Mn2O4Sn (No. 95); r²SCAN+U (remark: without scattering by spins); a-axis lattice thermal conductivity κ_lat at 300 K (r2SCAN+U, phonon BTE) 10.06 W m⁻¹ K⁻¹; b-axis κ_L at 300 K from the phonon BTE with r2SCAN+U 10.06 W m⁻¹ K⁻¹; κ_ph ∥ c (300 K, BTE, r2SCAN with Hubbard U) 10.87 W m⁻¹ K⁻¹; largest eigenvalue of κ_lat (r2SCAN+U, phonon BTE, T = 300 K) 10.87 W m⁻¹ K⁻¹; average κ_L at 300 K without isotope scattering (r2SCAN+U, phonon BTE) 10.40 W m⁻¹ K⁻¹
cubic double perovskite Ba2O6WZn; r²SCAN+U; a-axis lattice thermal conductivity κ_lat at 300 K (r2SCAN+U, phonon BTE) 4.46 W m⁻¹ K⁻¹; b-axis κ_L at 300 K from the phonon BTE with r2SCAN+U 4.46 W m⁻¹ K⁻¹; κ_ph ∥ c (300 K, BTE, r2SCAN with Hubbard U) 4.46 W m⁻¹ K⁻¹; largest eigenvalue of κ_lat (r2SCAN+U, phonon BTE, T = 300 K) 4.46 W m⁻¹ K⁻¹; mean free path at which the normalized cumulative κ_ph reaches 0.5 at 300 K in r²SCAN+U BTE calculations 10.6 nm; average κ_L at 300 K without isotope scattering (r2SCAN+U, phonon BTE) 4.48 W m⁻¹ K⁻¹
FeLa3O6 (No. 36); r²SCAN+U (remark: without scattering by spins); a-axis lattice thermal conductivity κ_lat at 300 K (r2SCAN+U, phonon BTE) 2.93 W m⁻¹ K⁻¹; b-axis κ_L at 300 K from the phonon BTE with r2SCAN+U 2.50 W m⁻¹ K⁻¹; κ_ph ∥ c (300 K, BTE, r2SCAN with Hubbard U) 3.95 W m⁻¹ K⁻¹; largest eigenvalue of κ_lat (r2SCAN+U, phonon BTE, T = 300 K) 3.95 W m⁻¹ K⁻¹; average κ_L at 300 K without isotope scattering (r2SCAN+U, phonon BTE) 3.13 W m⁻¹ K⁻¹
triclinic perovskite BiNiO3; r²SCAN+U (remark: without scattering by spins); a-axis lattice thermal conductivity κ_lat at 300 K (r2SCAN+U, phonon BTE) 3.51 W m⁻¹ K⁻¹; b-axis κ_L at 300 K from the phonon BTE with r2SCAN+U 2.98 W m⁻¹ K⁻¹; κ_ph ∥ c (300 K, BTE, r2SCAN with Hubbard U) 3.04 W m⁻¹ K⁻¹; largest eigenvalue of κ_lat (r2SCAN+U, phonon BTE, T = 300 K) 3.86 W m⁻¹ K⁻¹; average κ_L at 300 K without isotope scattering (r2SCAN+U, phonon BTE) 3.19 W m⁻¹ K⁻¹